Within MACE-MPA-0+D3(BJ) (machine-learned potential), thortveitite-type scandium pyrogermanate [C2/m] (+1.5% biaxial strain parallel to (100)) is found to have a volume of 12.8 A^3/atom.